Crystal, System, Method, Remark, Result
amorphous InGaZnO4 (cooled at 270 K/ps), "Zn atom (bonded to 4 O; 3.15 Å from the defect) at interstitial H (charge +1; as a hydroxyl; nearest metals In at 2.7 Å, Zn at 2.8 Å, In at 2.8 Å, In at 3.1 Å and In at 3.1 Å)", r²SCAN, such values missed their lab check; a learned potential made the glass; includes a lasting rearrangement of the glass, quadrupole coupling C_Q of ⁶⁷Zn 16.5 MHz; field-gradient asymmetry η 0.67
Si-CH3-terminated amorphous SiO2 (4.1 groups per nm²), "reaction RuO4 → RuO4* (with its Ru=O added across a bond of the surface's Si, which opens), supercell area 1.45 nm², p_gas = 10 Pa", transition-state theory on rev-vdW-DF2//r2SCAN+rVV10, "this method missed its lab check on sticking probabilities; a lower, reacted state exists; may include the release of crowding strain; one patch of a glass that a learned potential made; the slab may have a lower form; with estimated vibrations", log10 of the rate constant of the reaction from the adsorbed state in s⁻¹ (250 °C) -5.2